Simulation summary

Calculations on Ge3SiC2 in P3m1 (at 4 GPa) with PBEsol yield a DOS within ~0.2 eV of EF of 0.273 states/eV per atom.
With rVV10, we obtain for rhombohedral ScGeSbTe4 in R3m (biaxially strained by -2% in the (0001) plane) (remark: doubtful) a DOS within ~0.2 eV of EF of 0.067 states/eV per atom.
With SCAN, we obtain for trigonal Cu2AgNi in P-3m1 a DOS within ~0.2 eV of EF of 0.478 states/eV per atom, a ⟨vF⟩ of 5.951 10⁵ m/s and a spin polarisation of the electronic states near the Fermi level of -29.18 %.
With LDA, we obtain for rhombohedral VCrO3 in R3c a DOS within ~0.2 eV of EF of 0.508 states/eV per atom, a spin polarisation of the electronic states near the Fermi level of -99.99 % and a maximum local spin moment of 2.250 μ_B.
With PBE+D4, we obtain for tetragonal Bi4AlCdSr2 in I-4m2 (biaxially strained by -1.5% in the (001) plane) a DOS within ~0.2 eV of EF of 0.239 states/eV per atom.
Calculations on CdSnP2 in R3m with PBE yield a DOS within ~0.2 eV of EF of 0.129 states/eV per atom.
With PBE+D3(BJ), we obtain for trigonal ReMoS2Te2 in P3m1 a DOS within ~0.2 eV of EF of 0.432 states/eV per atom.
With PBE+D3(BJ), we obtain for tetragonal Bi3Au in P4/mmm (at p = 3 GPa) a DOS within ~0.2 eV of EF of 0.451 states/eV per atom and a ⟨vF⟩ of 11.14 10⁵ m/s.
Calculations on tetragonal PdCo4Mn5 in P4/mmm with PBE yield a DOS within ~0.2 eV of EF of 0.746 states/eV per atom, a spin polarisation of the electronic states near the Fermi level of 69.31 % and a maximum local spin moment of 3.335 μ_B.
With WC, we obtain for WAl4 in I4/m (+2.4% biaxial strain in the (100) plane) (remark: doubtful: the cells may differ in a second way, such as a distortion that only some of them made, so their differences needn't come from the stated change) a DOS within ~0.2 eV of EF of 0.366 states/eV per atom.
With r2SCAN+rVV10, we obtain for PdPt in R-3m (on the lattice of PdNi) a DOS within ~0.2 eV of EF of 1.232 states/eV per atom and a ⟨vF⟩ of 4.939 10⁵ m/s.
With r²SCAN, we obtain for rhombohedral ordered In0.25Ga0.75P0.25Sb0.75 in R3m (remark: doubtful) a DOS within ~0.2 eV of EF of 0.013 states/eV per atom.
With r2SCAN+rVV10, we obtain for hexagonal PtSSe in P63mc (at p = 1 GPa) a DOS within ~0.2 eV of EF of 0.563 states/eV per atom.
With optB88-vdW, we obtain for tetragonal Bi (bismuth) in P4/nmm (at p = 2 GPa) a DOS within ~0.2 eV of EF of 0.575 states/eV per atom.
With r2SCAN+rVV10, we obtain for Sr2HfNbO6 in P4/mmm a DOS within ~0.2 eV of EF of 0.239 states/eV per atom.
With LDA, we obtain for trigonal WVSSe3 in P3m1 (in the unit cell of NbWSSe3) a DOS within ~0.2 eV of EF of 0.417 states/eV per atom, a spin polarisation of the electronic states near the Fermi level of -39.77 % and a maximum local spin moment of 0.629 μ_B.